Simulation summary

V2WCr2 (R-3m) by RPA@r2SCAN → energy of formation 0.0 eV/atom
BaYCu2Sn2 (P-3m1) by DFT (PBEsol) → energy of formation -0.6 eV/atom